Computed values

## non-crystalline InGaZnO4, H atom (of a hydroxyl; nearest O at 0.972 and 1.91 Å; its O has Zn at 1.94 Å (which has 4 O), In at 2.09 Å (5 O)) at interstitial H (charge +1; as a hydroxyl; nearest metals In at 2.6 Å, Ga at 2.7 Å, Zn at 2.7 Å, Zn at 2.8 Å and Ga at 3.0 Å)
HSE06 on r²SCAN geometries results
remark: such values missed their lab check, which had only other elements; a learned potential made the glass
nuclear quadrupole coupling constant C_Q of ²H: 0.272 MHz
asymmetry parameter of the nuclear quadrupole interaction: 0.04